Calculated properties

Y2Pd4Ga3 [Cmce] was studied in DFT-r2SCAN, where its Vzz at the Y nucleus equals 3.58 ×10²¹ V/m² and its EFG asymmetry parameter η at the Y site equals 0.04.
Within r²SCAN+rVV10, zinc molybdate (ZnMoO4) [C2/c, No. 15] is found to have a Pugh's ratio B/G of 1.80, a longitudinal sound velocity vL of 4.62 km s⁻¹, a shear wave velocity of 2.61 km s⁻¹, a Debye velocity of 2.90 km s⁻¹, a Debye temperature θD of 381 K and a minimum lattice contribution to the thermal conductivity of 1.1 W m⁻¹ K⁻¹.
Within DFT-HSE06, C22H36N6NiO2S4 [P-1, No. 2] is found to have a calculated Eg (direct) of 2.27 eV and a calculated Eg (with SOC) of 2.21 eV.
Within DFT-r2SCAN, YPdAgSi2 [I-4m2, No. 119] is found to have a 400–700 nm absorption cross section per volume of a sphere in water in the small-particle limit of 20 μm²/μm³ and a 700–1350 nm absorption cross section per volume of a sphere in water in the small-particle limit of 7.4 μm²/μm³.
Mn3NiP4 [Pm, No. 6] was studied in DFT-r2SCAN, where its stiffness coefficient c46 equals -0.6 GPa.
Ti2Pd9Sb [P4/mmm] was studied in DFT-r2SCAN, where its shear modulus equals 73.0 GPa, its Young modulus equals 193 GPa, its lateral contraction ratio ν equals 0.32, its crystal density equals 10.7 g cm⁻³, its bulk modulus equals 181 GPa and its universal anisotropic index equals 0.23.
Within DFT-r2SCAN, YPd2Bi [Pmmn, No. 59] is found to have a number of 4d electrons per yttrium atom in filled states of 2.0, a centre of gravity of the occupied Y 4d states with respect to the Fermi energy of -3.02 eV, a number of 4d electrons per palladium atom in filled states of 9.4, a centre of gravity of the occupied Pd 4d states with respect to the Fermi energy of -3.15 eV, a number of 6s electrons per bismuth atom in filled states of 1.7 and a centre of gravity of the occupied Bi 6s states with respect to the Fermi energy of -11.65 eV.
Within DFT-r2SCAN, CrAs3 [Im-3, No. 204] is found to have a nearest-neighbour As–As distance of 2.45 Å and a nearest-neighbour Cr–As distance of 2.53 Å.
Within r²SCAN+rVV10, Rb2Hg2PtBr8 [C2/m, No. 12] is found to have a nearest-neighbour Pt–Br distance of 2.44 Å, a nearest-neighbour Hg–Br distance of 2.48 Å and a nearest-neighbour Rb–Br distance of 3.47 Å.
Within r²SCAN+rVV10, CsTiP2S8 [Cc] is found to have a formation energy from the elements of -0.84 eV atom⁻¹.
Ti6GaSb2 [P-62m, No. 189] was studied in DFT-r2SCAN, where its density of states at the Fermi energy including spin-orbit interaction equals 0.47 per eV per atom.
Within DFT-r2SCAN, CsRbAlF6 [P3m1] is found to have a V/N of 16.9 Å³/atom.